CoMnV2O7 (C2)
functional: GGA-PBEsol
lattice constant a: 6.222 Å
lattice constant b: 8.452 Å
lattice constant c: 5.027 Å
density: 4.221 g/cm³
mean distance to the nearest neighbour: 1.775 Å
β of the conventional cell: 102.7 °

cubic strontium tin oxide (Pm-3m)
functional: r²SCAN
lattice constant a: 4.067 Å
density: 6.278 g/cm³
mean distance to the nearest neighbour: 2.202 Å
shortest distance from Sn to its first shell of neighbours: 2.033 Å
longest distance from Sn to its first shell of neighbours: 2.033 Å
measured: SrSnO3 (orthorhombic, Pnma): density = 6.56 g/cm³ (powder, X-ray density)

Ge5Si3 (P3m1)
functional: GGA-PBE
lattice constant a: 3.987 Å
lattice constant c: 13.07 Å
density: 4.128 g/cm³
mean distance to the nearest neighbour: 2.423 Å

ZnO (zinc monoxide), at 5 GPa
functional: GGA-PBE
lattice constant a: 3.249 Å
lattice constant c: 5.241 Å
density: 5.642 g/cm³
mean distance to the nearest neighbour: 1.980 Å
shortest distance from Zn to its first shell of neighbours: 1.980 Å
longest distance from Zn to its first shell of neighbours: 1.987 Å
measured: ZnO (hexagonal (6mm), P63mc) at ambient pressure: density = 5.68 g/cm³ (single crystal); ZnO (zincite, P63mc) at ambient pressure: a = 3.25, c = 5.19 Å

AlB3N4 (Pmm2), at 1 GPa
functional: PBE+D3(BJ)
lattice constant a: 2.635 Å
lattice constant b: 6.452 Å
lattice constant c: 4.700 Å
density: 2.399 g/cm³
mean distance to the nearest neighbour: 1.498 Å
shortest distance from B to its first shell of neighbours: 1.365 Å

LaBi2FeO6 (R3), at 20 GPa
functional: r²SCAN
lattice constant a: 5.808 Å
lattice constant c: 13.10 Å
density: 9.224 g/cm³
mean distance to the nearest neighbour: 2.070 Å
shortest distance from Fe to its first shell of neighbours: 1.950 Å
longest distance from Fe to its first shell of neighbours: 2.059 Å

hexagonal PtPb
functional: GGA-PBEsol
lattice constant a: 4.293 Å
lattice constant c: 5.465 Å
density: 15.32 g/cm³
mean distance to the nearest neighbour: 2.781 Å
shortest distance from Pt to its first shell of neighbours: 2.733 Å
longest distance from Pt to its first shell of neighbours: 2.830 Å
measured: a = 4.258, c = 5.467 Å (anti-NiAs type, 298 K)

CsW2N6 (Fd-3m), at 2.5 GPa
functional: GGA-PBE
lattice constant a: 10.65 Å
density: 6.432 g/cm³
mean distance to the nearest neighbour: 2.133 Å
shortest distance from W to its first shell of neighbours: 1.975 Å
longest distance from W to its first shell of neighbours: 1.975 Å
change in volume: -2.706 %

Si2GeO6 (C222), +1.6% uniaxial strain along [100]
functional: GGA-PBE
lattice constant a: 5.250 Å
lattice constant b: 9.080 Å
lattice constant c: 5.650 Å
density: 2.772 g/cm³
mean distance to the nearest neighbour: 1.640 Å
shortest distance from Ge to its first shell of neighbours: 1.746 Å

InAlN2 (P3m1)
functional: GGA-PBE
lattice constant a: 3.336 Å
lattice constant c: 5.499 Å
density: 5.319 g/cm³
mean distance to the nearest neighbour: 1.967 Å
shortest distance from N to its first shell of neighbours: 1.876 Å
longest distance from N to its first shell of neighbours: 2.202 Å

Mg2AgCd (Fm-3m), -1% uniaxial strain along [111]
functional: GGA-PBEsol
lattice constant a: 6.691 Å
density: 5.962 g/cm³
mean distance to the nearest neighbour: 2.873 Å
shortest distance from Cd to its first shell of neighbours: 2.878 Å
longest distance from Cd to its first shell of neighbours: 2.904 Å
mean transverse strain: 0.188 %

Eu3TlAs3 (Pnma)
functional: PBE+U
lattice constant a: 13.04 Å
lattice constant b: 4.473 Å
lattice constant c: 14.26 Å

Li3BiS3 (R3c), at 20 GPa
functional: GGA-PBEsol
lattice constant a: 9.753 Å
lattice constant c: 7.102 Å
density: 5.551 g/cm³
mean distance to the nearest neighbour: 2.333 Å
shortest distance from S to its first shell of neighbours: 2.293 Å
longest distance from S to its first shell of neighbours: 2.573 Å

HfNbTi2Si4 (Pmmm), at 5 GPa
functional: r²SCAN
lattice constant a: 3.611 Å
lattice constant b: 4.407 Å
lattice constant c: 7.539 Å
density: 6.635 g/cm³
mean distance to the nearest neighbour: 2.584 Å
shortest distance from Si to its first shell of neighbours: 2.550 Å

MgZnO2 (Pmmn)
functional: GGA-PBEsol
lattice constant a: 3.008 Å
lattice constant b: 4.241 Å
lattice constant c: 5.987 Å
density: 5.292 g/cm³
mean distance to the nearest neighbour: 2.105 Å
shortest distance from Zn to its first shell of neighbours: 2.120 Å

cubic perovskite rubidium trifluorocadmate
functional: GGA-PBEsol
lattice constant a: 4.422 Å
density: 4.895 g/cm³
mean distance to the nearest neighbour: 2.394 Å
shortest distance from Rb to its first shell of neighbours: 3.127 Å
longest distance from Rb to its first shell of neighbours: 3.127 Å
measured: a = 4.398 Å (cubic perovskite, x-ray diffraction), density = 4.971 g/cm³ (perovskite (cubic), 298 K, X-ray)